Simulation summary

When NiRhCuGe [F-43m] is calculated with r²SCAN, the states at the Fermi level is 0.65 per eV per atom. We ran r²SCAN on Na5AgO4 [C2/m] and found that its electron mass (at 3° from [101]) is 0.71 m_e, its electron mass (along b) is 1.3 m_e and its electron mass (at 3° from [10−1]) is 7.0 m_e. When CaLaY2Fe [P4/mmm] is calculated with r²SCAN, the electrons per atom (filled shells, Fe 3d) is 7.0 and the band centre from the Fermi level (filled shells, Fe 3d) is -1.66 eV. When K2NaPbF8 [P2/m] is calculated with HSE, the computed band gap is 4.07 eV. We ran r²SCAN on YBi2WO8 [Cmmm] and found that its elastic constant (C11) is 274 GPa, its elastic constant (C12) is 17.8 GPa, its elastic constant (C13) is 75.9 GPa, its elastic constant (C22) is 287 GPa, its elastic constant (C23) is 135 GPa and its elastic constant (C33) is 292 GPa. We ran r²SCAN+rVV10 on C12H11Cl2HgNO3 [P-1] and found that its hole mass (at 9° from [10−1]) is 13 m_e, its hole mass (at 25° from a) is 14 m_e and its hole mass (at 10° from b) is 36 m_e. We ran r²SCAN+rVV10 on Y3SbSe2 [P-3m1] and found that its wavelength (dip in reflectance) is 690 nm and its reflectance (dip in reflectance) is 24 %. When KBiCl6 [P1] is calculated with r²SCAN + spin-orbit coupling, the r2SCAN gap with the coupling is 2.18 eV. We ran r²SCAN on Ca2PdAu3Zn4 [P-4m2] and found that its width of hyperbolic range is 0.00 eV and its mean interband ε2 from 800 to 2500 nm is 48. We ran r²SCAN+rVV10 on C16H11BrCl2O2 [P-1] and found that its electrons per atom (filled shells, Br 4p) is 5.0, its band centre from the valence band top (filled shells, Br 4p) is -2.55 eV, its electrons per atom (filled shells, Cl 3p) is 5.1 and its band centre from the valence band top (filled shells, Cl 3p) is -3.54 eV. When CaLaY2As4 [P2/m] is calculated with r²SCAN+rVV10, the resistivity times mean free path along worst axis is 31.2 ×10⁻¹⁶ Ω m². We ran r²SCAN on LaScMg6 [P4/mmm] and found that its computed band gap is 0.00 eV.